DFT results

crystal & space group & case & functional & largest long-lived d-shell local moment in the paramagnetic state [μ_B] & largest instantaneous d-shell moment m_inst [μ_B] \\
\hline
CrCuTe₂ & #166 & under an applied pressure of 4 GPa & PBEsol+DMFT & 3.063 & 3.323 \\